Calculated properties

With HSE06, we obtain for the (001) surface of ScBiO3 [P21/c] (7.5 Å film) an ionization energy of 6.43 eV. Calculations on a MgCuP(110) slab [No. 216] (6.1 Å thick film) with r²SCAN yield an ionization energy of 3.86 eV.